First-principles data

Compound & Space group & Case & Functional & Remark & Distance from the Zn atom to its nearest neighbour, N (charge 0) [Å] & Distance from the Zn atom to its nearest neighbour, N (charge -1) [Å] & Distance from the Zn atom to its nearest neighbour, N (charge -2) [Å] \\
\hline
BN & F-43m & interstitial Zn & r2SCAN meta-GGA & the guest may have taken a host atom's site & 1.78 & 1.82 & 1.81 \\